Task: estimate the PET-OMat-S (machine-learned potential) result for ordered Co3Al2.5Ga1.5 (Pm, no. 6) (ordered Pm structure with 50% unlike-atom pairs).
Answer: cell volume per atom 13.1 A^3/atom

Task: estimate the GGA-PBEsol result for In2AlAs3 (I4/mmm, no. 139).
Answer: density of electronic states g(E) within roughly 0.2 eV on either side of the Fermi level 0.497 states/eV per atom, VRH shear modulus G 27.36 GPa, Hill-averaged Young's modulus 73.30 GPa, C11 114.5 GPa, C12 79.26 GPa and C13 36.45 GPa

Q: What does HSE give for Cs2TiF2I4 (C2/m, no. 12)?
A: The calculated smallest valence-to-conduction band gap at the same k-point is 1.973 eV and the median photon energy hν for optical transitions is 7.774 eV.

Task: estimate the MACE-MPA-0 (machine-learned potential) result for Ta2VRu3 (P63/mmc).
Answer: VRH shear modulus G 68.55 GPa, Hill-averaged Young's modulus 189.7 GPa, C11 392.4 GPa, C12 219.6 GPa, C13 206.3 GPa and C33 397.7 GPa

Q: What does optB88-vdW give for AgCu2PSe4 (P-42m) (remark: doubtful: the gap is so narrow that the bands may be crossed or inverted)?
A: The calculated E_gap is 0.02 eV.

Q: What does MS1 give for Pt3CuAl4 (Pmmm, no. 47)?
A: The calculated E_gap is 0.00 eV.

Task: estimate the GGA-PBEsol result for GaIn4AsP4 (R3m, no. 160).
Answer: hole effective mass mh* harmonically averaged over directions 0.096 m₀

Q: What does HSE give for Mn2As2O7 (C2/m, no. 12) (spin-unpolarized) (remark: doubtful: it includes the strain energy of another functional's geometry)?
A: The ΔE vs. FM start is 4853 meV per Mn atom.

Q: What does HSE give for CsCr5Se8 (C2/m, no. 12)?
A: The calculated E_gap is 0.88 eV.

Q: What does DFT-LDA give for Sc2Zr3N4 (P-3m1)?
A: The cell volume per atom is 12.5 A^3/atom.

Task: estimate the rev-vdW-DF2 result for BBr3 (P6_3/m, no. 176) (at 8 gigapascals).
Answer: cell volume per atom 21.4 A^3/atom

Task: estimate the PET-OMat-S (machine-learned potential) result for WB4 (Immm) (+2.25% shear strain between [100] and [010]).
Answer: energy difference ΔE with respect to the unstrained lattice 3.343 meV atom⁻¹ and shear stress σs 5.499 GPa

Task: estimate the vdW-DF2 result for In4Al3P6Sb (R3m, no. 160).
Answer: lowest ω_opt(Γ) (< 0 if imaginary) 31.42 1/cm

Task: estimate the rev-vdW-DF2 result for ordered CaIn0.8Al0.2 (P4/mmm, no. 123) (at the lattice parameters of Ca5Mg4Al).
Answer: density of electronic states g(E) within roughly 0.2 eV on either side of the Fermi level 0.480 states/eV per atom

Q: What does rev-vdW-DF2 give for Ti4S3SeTe4 (P3m1, no. 156)?
A: The cell volume per atom is 22.9 A^3/atom.

Task: estimate the mBEEF result for MoIrCu4 (F-43m).
Answer: ΔEf 0.14 eV/atom